C2H4 adsorbate on the aluminum-terminated (001) face of θ-CuAl2 / rev-vdW-DF2 (remark: this method missed its lab check on binding energies) / harmonic free energy of adsorption at 10 Pa (200 °C): 0.03 eV / harmonic free energy of adsorption at 10 Pa (300 °C): 0.28 eV / harmonic free energy of adsorption at 10 Pa (400 °C): 0.53 eV
diamond cubic silicon in Fd-3m, #227, Au_Si defect, total magnetic moment 1 μB for q = 0 and 0 μB for q = -1 / r²SCAN (remark: the spin is unsure; this method missed its lab check) / transition level above valence band (0/-1): 0.46 eV / transition level below conduction band (0/-1): 0.31 eV [observed: Si (Fd-3m): defect level above the valence band 0.58 eV (for Au, 300 K, acceptor), defect level below the conduction band 0.54 eV (for Au, acceptor, Au0/Au-)]
nitrogen–yttrium neutral-atom pair in isolation, lowest-energy electronic solution found, classical scattering integral over the repulsive part of the pair potential, energy as ECM / scalar-relativistic r2SCAN (remark: not checked against measurements) / momentum-transfer cross section (at 100 eV): 2.53 Å² / momentum-transfer cross section (at 300 eV): 1.53 Å² / momentum-transfer cross section (at 1000 eV): 0.723 Å² / momentum-transfer cross section (at 3000 eV): 0.317 Å²
amorphous InGaZnO_x (In/Ga/Zn molar ratio 2/1/1), In atom (bonded to 6 O at 2.10 to 2.55 Å), defect-free, melt-quenched sample 5 / r2SCAN with semicore states (remark: such values missed their lab check, which had only other elements; a learned potential made the glass) / quadrupole coupling C_Q of ¹¹⁵In: -110 MHz